Simulation summary

According to transition-state theory on r2SCAN on r2SCAN+rVV10 geometries, one Ne atom in amorphous SiO2 of ordinary density, built by bond switching (remark: the same calculation in r2SCAN+rVV10 missed its lab check on average over such films; the glass is a bond-switching model; uncertain by an order of magnitude or more; this model of silica is too open, and so too permeable; in some cells the top is approximate, as no saddle converged) has a log10 permeability in mol/(m s Pa) at 25 °C (dilute-gas limit, median of 5 cells) of -17.7, a log10 permeability in mol/(m s Pa) at 200 °C (dilute-gas limit, median of 5 cells) of -16.2, a log10 permeability in mol/(m s Pa) at 400 °C (dilute-gas limit, median of 5 cells) of -15.5 and a log10 permeability in mol/(m s Pa) at 900 °C (dilute-gas limit, median of 5 cells) of -14.6.